Computed values

According to r2SCAN+rVV10, the etch step (*N)3Si(NH2) + HF(g) + HF(g) → (*N)3SiF + HF(g) + NH3(g) (HF replacing NH2, with a second HF as the proton's relay) on amorphous Si3N4 with 4.3 NH2 and 4.3 NH per nm² (at the Si that starts bonded to N at 1.72, N at 1.75, N at 1.77 and N at 1.77 Å, whose 1.72 Å bond breaks, 1.16 nm² cell) (remark: a proton is already shared or passed in the adsorbed state; one patch of a glass that a learned potential made; one site of one small amorphous model; the surface is metastable, as it has a lower form) has a ΔE_ZPE (coadsorption of both molecules, before reaction) of 0.19 eV.
According to PBE0-D3(BJ)/SMD//B3LYP-D4, the aqueous cleavage of the Ga-N bond of GaCl2(H2O)-NHGa(OH)2(H2O) (a cluster model of GaN) by H3PO4 (3 further explicit waters, etchant at 1 mol/L, a path on which the metal first binds the new group) (remark: this method missed its lab check; the change with temperature is unreliable; the metal has fewer neighbors than in many solids, so may react far more easily than its film; the metal may hold too few waters; ωB97M-V's barriers on metals are below measured ones; forms with a further bridge, which can be much lower, were left out) has a log10 of the per-bond transition state theory rate in s⁻¹ at 80 °C in 1 M etchant of 3.5 and a log10 of the per-bond transition state theory rate in s⁻¹ at 160 °C in 1 M etchant of 5.0.
According to r²SCAN, interfacial Ag in the Cu(111)/Ta-TaN(0001) coincidence interface (Ta-terminated TaN, WC structure type) (most stable interstitial site that displaces no host atom, one solute atom per 0.66 nm², matched at 4:3 surface cells, rotated by 30°, TaN strained by -0.6% and -0.6%) (remark: not checked against measurements; an idealized interface, with no sites tried inside the TaN) has a segregation energy relative to a substitutional site in bulk Cu (negative = favorable segregation) of 1.36 eV.
At the r²SCAN level, Mn on Ga's site next to Zn on Ga's site in wurtzite GaN (P63mc) (in its lowest form at each charge) (remark: not checked against measurements) shows a (0/-) acceptor level above the valence band of 1.26 eV, a d(E_T − E_V)/dp, 0/-1 level of 12 meV/GPa and a linear pressure coefficient of E_CBM − ε(0/-1) of 23 meV/GPa.
At the ωB97X-D3(BJ) level, the gas-phase ligand exchange WHCl4 + BH3 → WH2Cl3 + BH2Cl (remark: a structure keeps a stray imaginary mode) shows a W-H distance (new bond, first product) of 1.67 Å, a Mayer bond order (MBO) of the newly formed W–H bond in the first product of 0.92 and a Hirshfeld partial charge on the W atom of the first product of 0.44 e.
According to transition-state theory on ωB97M-V//r2SCAN+rVV10, the reaction O-H* + O-In(acac)2* → (O)2In(acac)* + Hacac (later ligand exchange; following O-H* + In(acac)3 → O-In(acac)2* + Hacac; the grafted In is bonded to one O and one OH of the surface) on hydroxylated bixbyite In2O3(111) surface with a bridging OH density of 3.4 nm⁻² (1.78 nm² cell) (remark: r2SCAN+rVV10 missed its lab check on barriers; a higher saddle may lie on the way; may be largely strain; the products lie above the transition state) has a lg(k/s⁻¹) at 100 °C of -16.0, a lg(k/s⁻¹) at 200 °C of -9.9, a lg(k/s⁻¹) at 300 °C of -5.9 and a lg(k/s⁻¹) at 400 °C of -3.1.
At the HSE level, substitutional silicon on the hafnium site complexed with substitutional silicon on the hafnium site in ferroelectric orthorhombic HfO2 (charge +1, spin 1/2, about C1 symmetry, nucleus: O with 1 Si at 1.76 Å and 2 Hf at 2.17 to 2.29 Å, 2.23 Å from the atom with the most spin) (remark: a lower, rearranged state exists; the electron may be partly the host's own) shows a ¹⁷O A_iso of -42.6 MHz, an electron–nuclear dipolar coupling constant T for ¹⁷O (A∥ = A_iso + 2T) of -37.6 MHz, a C_Q(¹⁷O) of -3.03 MHz, a nuclear quadrupole coupling asymmetry η of 0.24, a spin density integrated over the atom's Voronoi cell of 0.217 electrons and an integrated s spin density inside the atomic PAW sphere of 0.007 electrons.
According to transition-state theory on r2SCAN+rVV10, the reaction Ti-O + CH3OH → Ti-OCH3 + H-O of one molecule with one Ti-O bond in TiO2 glass (at one 1.84 Å bond picked for a low transition state, with the attacked Ti bonded to 6 O, and the leaving O to 2 Ti at an angle of 101° to the bond) (remark: not checked against measurements; a learned potential made the glass; other bonds change too; the search is unsure in glasses with a metal; no tunnelling or back reaction) has a log10(k/s⁻¹) at 400 °C, with the molecule already next to the bond of 10.9 and a log10(k/s⁻¹) at 900 °C, with the molecule already next to the bond of 11.8.
According to RPBE//rev-vdW-DF2, the SiFN(CH3)2* fragmentation step giving N(CH3)2* + SiF* on a Ti5Si3(0001) slab with an Si/Ti mixed termination (remark: not checked against measurements; the program warned about an electronic state) has a reaction energy relative to isolated adsorbed species, without coadsorbate interactions of 0.38 eV.
According to transition-state theory on HSE06-D3(BJ)//r2SCAN+rVV10, the etch step CF4(g) → CF3 (near the surface, with no covalent bond to it) + F (on 1 Ga) (CF4 breaking its C-F bond) on bare GaP(110) surface (1.25 nm² cell) (remark: not checked against measurements; a spin crossing wasn't calculated) has a log10(rate/s⁻¹) per free site, from the gas at 1 Torr and 25 °C of -34.6, a log10(rate/s⁻¹) per free site, from the gas at 1 Torr and 250 °C of -18.0, a log10(rate/s⁻¹) per free site, from the gas at 1 Torr and 600 °C of -8.9, a common logarithm of the elementary-step rate constant in s⁻¹ at 25 °C, referenced to the adsorbed state of -27.1 and a common logarithm of the elementary-step rate constant in s⁻¹ at 250 °C, referenced to the adsorbed state of -9.6.
At the r2SCAN+rVV10 level, a single In adatom on bare NiAl(110) (remark: this method missed its lab check on metal adatoms) shows an adsorption energy referenced to the isolated gas-phase atom (negative if bound) of -2.849 eV.
At the r2SCAN+rVV10 level, Ag/W(110) (single adatom, 3% biaxial compression) shows a nearest-neighbour distance to W at the saddle point for the most facile hop of 2.70 Å, an adatom z coordinate at the saddle point of the easiest hop, with the clean surface's topmost atom at z = 0 of 2.34 Å, a QTAIM (Bader) charge at the saddle point of the lowest-barrier hop of -0.11 e and an adatom local spin magnetic moment, magnitude, by Hirshfeld analysis at the saddle of the minimum-barrier hop of 0.00 Bohr magnetons.
At the RPBE level, a lone Fe adatom on stepped Ag(111) at the B step (triangular microfacet) (remark: the same calculation in r2SCAN+rVV10 missed its lab check on metal adatoms) shows an adsorption energy of the adatom attached to the step from the lower terrace, free-atom reference (negative = bound) of -2.420 eV.
At the r2SCAN+rVV10//rev-vdW-DF2 level, the surface reaction CF(a) → C(a) + F(a) on the Rh(100) facet (remark: not checked against measurements) shows a reaction energy relative to isolated adsorbed species, without coadsorbate interactions of -0.61 eV.
According to r2SCAN+rVV10//rev-vdW-DF2, the surface reaction HCHO* → CH2* + O* over Ru(0001) at a Me-amd coverage of 3.1 per nm² (1.59 nm² cell, Me-amd: N,N'-dimethylacetamidinate) (remark: not checked against measurements) has a reaction energy relative to isolated adsorbed species, without coadsorbate interactions of -1.18 eV.
At the HSE level, substitutional gold on the cadmium site in zinc-blende CdS (F-43m) shows a zero-phonon line for electron capture in charge state 0 of 1.19 eV, a d_FC (electron capture, initial charge state 0) of 0.43 eV, a ⟨ħω⟩ (e⁻ capture, initial q = 0) of 25 meV, a classical electron capture barrier for charge state 0 of 0.35 eV, a peak photon energy emitted if electron capture by the 0 charge state is radiative of 0.77 eV and an emission bandwidth at 300 K for electron capture by a center of charge 0 of 0.36 eV.